DFT results

FrSn2Cl5 (I4/mcm); r2SCAN+rVV10; 5s-projected electron count per Sn site in the occupied bands: 1.9; occupied Sn 5s band centre relative to the VBM: -4.20 eV; 5p-projected electron count per Sn site in the occupied bands: 1.4; 3p-projected electron count per Cl site in the occupied bands: 5.5; occupied Cl 3p band centre relative to the VBM: -2.10 eV
ErV2Al20 (Fd-3m); r2SCAN; 5d-projected electron count per Er site in the occupied bands: 2.5; occupied Er 5d band center relative to the Fermi level: -3.15 eV; 3d-projected electron count per V site in the occupied bands: 4.3; occupied V 3d band center relative to the Fermi level: -2.14 eV; 3p-projected electron count per Al site in the occupied bands: 2.1; occupied Al 3p band center relative to the Fermi level: -4.37 eV
Ti7Pd (I4/mmm); r2SCAN; 3d-projected electron count per Ti site in the occupied bands: 2.9; occupied Ti 3d band center relative to the Fermi level: -1.08 eV; 4d-projected electron count per Pd site in the occupied bands: 9.2; occupied Pd 4d band center relative to the Fermi level: -3.90 eV
C16H14ClNO3S (P1); r2SCAN+rVV10; 2p-projected electron count per C site in the occupied bands: 2.7; occupied C 2p band centre relative to the VBM: -5.38 eV; 1s-projected electron count per H site in the occupied bands: 0.7; occupied H 1s band centre relative to the VBM: -5.71 eV; 2p-projected electron count per O site in the occupied bands: 4.2; occupied O 2p band centre relative to the VBM: -4.60 eV
C12H8CdN10S2 (Aea2); r2SCAN+rVV10; 4d-projected electron count per Cd site in the occupied bands: 10; occupied Cd 4d band centre relative to the VBM: -6.87 eV; 2p-projected electron count per C site in the occupied bands: 2.4; occupied C 2p band centre relative to the VBM: -5.38 eV; 2p-projected electron count per N site in the occupied bands: 3.4; occupied N 2p band centre relative to the VBM: -4.47 eV
Na6Ni3MnSb2O12 (P2); r2SCAN+U; 3d-projected electron count per Ni site in the occupied bands: 8.2; occupied Ni 3d band centre relative to the VBM: -3.63 eV; 3d-projected electron count per Mn site in the occupied bands: 5.2; occupied Mn 3d band centre relative to the VBM: -2.41 eV; 5s-projected electron count per Sb site in the occupied bands: 0.7; occupied Sb 5s band centre relative to the VBM: -8.99 eV
Ga3BN4 (Cm); r2SCAN; 2p-projected electron count per N site in the occupied bands: 4.2; occupied N 2p band centre relative to the VBM: -3.38 eV
GdNb2O6 (P-1); r2SCAN; 2p-projected electron count per O site in the occupied bands: 4.9; occupied O 2p band centre relative to the VBM: -5.78 eV
Yb5Pb3 (P63/mcm); r2SCAN; 5d-projected electron count per Yb site in the occupied bands: 1.6; occupied Yb 5d band center relative to the Fermi level: -2.59 eV; 4f-projected electron count per Yb site in the occupied bands: 13.8; occupied Yb 4f band center relative to the Fermi level: -0.36 eV; 6s-projected electron count per Pb site in the occupied bands: 1.3; occupied Pb 6s band center relative to the Fermi level: -8.45 eV
RuZn3 (I4/mmm); r2SCAN; 4d-projected electron count per Ru site in the occupied bands: 8.0; occupied Ru 4d band center relative to the Fermi level: -2.37 eV; 3d-projected electron count per Zn site in the occupied bands: 10; occupied Zn 3d band center relative to the Fermi level: -7.70 eV
Y2Ni4GaSi3 (P-4m2); r2SCAN; 4d-projected electron count per Y site in the occupied bands: 2.2; occupied Y 4d band center relative to the Fermi level: -2.82 eV; 3d-projected electron count per Ni site in the occupied bands: 8.9; occupied Ni 3d band center relative to the Fermi level: -2.28 eV; 4s-projected electron count per Ga site in the occupied bands: 1.1; occupied Ga 4s band center relative to the Fermi level: -7.10 eV
LiPbMnO4 (Imma); r2SCAN+U; 6s-projected electron count per Pb site in the occupied bands: 0.9; occupied Pb 6s band centre relative to the VBM: -7.70 eV; 6p-projected electron count per Pb site in the occupied bands: 0.9; occupied Pb 6p band centre relative to the VBM: -4.21 eV; 3d-projected electron count per Mn site in the occupied bands: 4.9; occupied Mn 3d band centre relative to the VBM: -3.65 eV
Rh4Sn3As (Pm); r2SCAN; 4s-projected electron count per As site in the occupied bands: 1.6; occupied As 4s band center relative to the Fermi level: -11.70 eV; 4p-projected electron count per As site in the occupied bands: 3.3; occupied As 4p band center relative to the Fermi level: -4.18 eV
Lu2Ta2O7 (Fd-3m); r2SCAN; 5d-projected electron count per Lu site in the occupied bands: 1.1; occupied Lu 5d band center relative to the Fermi level: -7.08 eV; 4f-projected electron count per Lu site in the occupied bands: 14; occupied Lu 4f band center relative to the Fermi level: -5.71 eV; 5d-projected electron count per Ta site in the occupied bands: 2.6; occupied Ta 5d band center relative to the Fermi level: -6.40 eV
RbCrP2O7 (P21/c); r2SCAN+U; 2p-projected electron count per O site in the occupied bands: 5.0; occupied O 2p band centre relative to the VBM: -3.49 eV
Ba2Zn3In5 (Ibam); r2SCAN; 5p-projected electron count per In site in the occupied bands: 2.7; occupied In 5p band center relative to the Fermi level: -2.41 eV
LaNiSn3 (Cmmm); r2SCAN; 5d-projected electron count per La site in the occupied bands: 2.3; occupied La 5d band center relative to the Fermi level: -2.26 eV; 4f-projected electron count per La site in the occupied bands: 0.2; occupied La 4f band center relative to the Fermi level: -1.63 eV; 3d-projected electron count per Ni site in the occupied bands: 8.9; occupied Ni 3d band center relative to the Fermi level: -1.94 eV
InGaAsP (R3m); r2SCAN+rVV10; 4s-projected electron count per As site in the occupied bands: 1.4; occupied As 4s band centre relative to the VBM: -10.89 eV; 4p-projected electron count per As site in the occupied bands: 3.8; occupied As 4p band centre relative to the VBM: -2.86 eV; 3p-projected electron count per P site in the occupied bands: 3.7; occupied P 3p band centre relative to the VBM: -3.39 eV
La8Ir5Pd (I-4); r2SCAN; 4d-projected electron count per Pd site in the occupied bands: 9.3; occupied Pd 4d band center relative to the Fermi level: -3.30 eV
AgIn12Bi3 (P4/mmm); r2SCAN; 4d-projected electron count per Ag site in the occupied bands: 9.8; occupied Ag 4d band center relative to the Fermi level: -5.01 eV; 5s-projected electron count per In site in the occupied bands: 1.3; occupied In 5s band center relative to the Fermi level: -4.65 eV; 5p-projected electron count per In site in the occupied bands: 1.7; occupied In 5p band center relative to the Fermi level: -3.49 eV
CsK3Zn4Cl12 (R32); r2SCAN+rVV10; 3p-projected electron count per Cl site in the occupied bands: 5.7; occupied Cl 3p band centre relative to the VBM: -0.81 eV
SrCaZn2Sn2 (P-3m1); r2SCAN; 3d-projected electron count per Zn site in the occupied bands: 10; occupied Zn 3d band center relative to the Fermi level: -7.94 eV; 5s-projected electron count per Sn site in the occupied bands: 1.7; occupied Sn 5s band center relative to the Fermi level: -7.80 eV; 5p-projected electron count per Sn site in the occupied bands: 4.3; occupied Sn 5p band center relative to the Fermi level: -2.33 eV
MoFeRh6 (P4/mmm); r2SCAN; 4d-projected electron count per Mo site in the occupied bands: 5.0; occupied Mo 4d band center relative to the Fermi level: -3.42 eV; 3d-projected electron count per Fe site in the occupied bands: 6.4; occupied Fe 3d band center relative to the Fermi level: -3.81 eV; 4d-projected electron count per Rh site in the occupied bands: 8.2; occupied Rh 4d band center relative to the Fermi level: -3.07 eV
TlCr2V3S8 (Cm); r2SCAN; 6s-projected electron count per Tl site in the occupied bands: 1.8; occupied Tl 6s band centre relative to the VBM: -5.06 eV; 6p-projected electron count per Tl site in the occupied bands: 0.9; 3d-projected electron count per Cr site in the occupied bands: 4.7; occupied Cr 3d band centre relative to the VBM: -2.58 eV; 3d-projected electron count per V site in the occupied bands: 3.7